Calculated properties

CeB4 in P4/mbm by PBE+D3 → spin moment at the Ce site 0.00 μ_B